Simulation summary

| Crystal | Symmetry | System | Theory | Remark | Result |
|---|---|---|---|---|---|
| W$_2$TeO$_9$ | No. 65 | -2.4% [100] uniaxial strain | PET-OMat-S (machine-learned potential) | - | energy relative to the unstrained structure 9.815 meV/atom; σ$_{uniaxial}$ (tensile > 0) -8.550 GPa |
| Ag2CuSn | Pmm2 | +1% uniaxial strain along [001] | PET-OMat-S (machine-learned potential) | - | energy relative to the unstrained structure 0.248 meV/atom; σ$_{uniaxial}$ (tensile > 0) 0.385 GPa |
| TlAl$_2$CAs | No. 99 | biaxially strained by +3% in the (001) plane | PBEsol | - | energy relative to the unstrained structure 13.34 meV/atom; ⟨σ$_∥$⟩ (tension positive) 3.483 GPa |
| ZrTiO4 | Cmmm | +1.6% biaxial strain in the (100) plane | PBE | - | energy relative to the unstrained structure 8.463 meV/atom; ⟨σ$_∥$⟩ (tension positive) 7.248 GPa |
| Si$_8$CGe$_7$ | No. 5 | biaxially strained by -0.75% in the (001) plane | GFN1-xTB (tight binding) | - | energy relative to the unstrained structure 1.097 meV/atom; ⟨σ$_∥$⟩ (tension positive) -1.126 GPa |
| ordered Ga$_{1.5}$Al$_{0.5}$O$_3$ | No. 8 | biaxially strained by +0.8% in the (001) plane | PBEsol | - | energy relative to the unstrained structure 1.264 meV/atom; ⟨σ$_∥$⟩ (tension positive) 2.759 GPa |
| ordered Ta$_{0.5}$Nb$_{0.5}$C | No. 187 | biaxially strained by +0.75% in the (10$\bar{1}$0) plane | AM05 | doubtful: it includes the strain energy of another functional's geometry | energy relative to the unstrained structure 1.418 meV/atom |
| Ba2YNbO6 | Fm-3m | -4.5% uniaxial strain along [111] | PBEsol | - | energy relative to the unstrained structure 17.79 meV/atom; σ$_{uniaxial}$ (tensile > 0) -8.669 GPa |
| Na-Ga compound Na$_9$Ga$_4$ | No. 63 | biaxially strained by -1.5% in the (001) plane | PET-OMat-S (machine-learned potential) | - | energy relative to the unstrained structure 1.576 meV/atom; ⟨σ$_∥$⟩ (tension positive) -0.642 GPa |
| ordered Mg$_{0.5}$Hg$_{0.5}$F$_2$ | No. 65 | biaxially strained by -1.6% in the (100) plane | PBE | - | energy relative to the unstrained structure 5.434 meV/atom; ⟨σ$_∥$⟩ (tension positive) -3.539 GPa |
| palmierite-type Ba$_3$Nb$_2$O$_8$ | No. 166 | +3% [1$\bar{1}$00] uniaxial strain | PBE | - | energy relative to the unstrained structure 2.700 meV/atom; σ$_{uniaxial}$ (tensile > 0) 1.624 GPa |
| Zn3InAlO6 | R3m | -0.75% uniaxial strain along [11-20] | SevenNet-0 (machine-learned potential) | - | energy relative to the unstrained structure 0.272 meV/atom; σ$_{uniaxial}$ (tensile > 0) -0.973 GPa |
| Na-Bi compound Na$_3$Bi$_2$ | No. 15 | +1.2% [100] uniaxial strain | PBEsol | - | energy relative to the unstrained structure 0.279 meV/atom; σ$_{uniaxial}$ (tensile > 0) 0.305 GPa |
| MgSiN$_2$ (magnesium silicon nitride) | No. 156 | +1.5% biaxial (0001) strain at constant perpendicular cell length | SevenNet-l3i5 (machine-learned potential) | - | energy relative to the unstrained structure 6.635 meV/atom; ⟨σ$_∥$⟩ (tension positive) 6.100 GPa |
| ordered Sn$_{0.5}$Ge$_{0.5}$Se | No. 6 | [001], [010] shear strain component = +1.2% | PET-OMAD-S (machine-learned potential) | - | energy relative to the unstrained structure 0.160 meV/atom; shear stress τ 0.127 GPa |
| lanthanum silver antimonide LaAgSb$_2$ | No. 129 | +2.4% biaxial (100) strain at constant perpendicular cell length | PET-OMAD-S (machine-learned potential) | - | energy relative to the unstrained structure 12.07 meV/atom; ⟨σ$_∥$⟩ (tension positive) 3.053 GPa |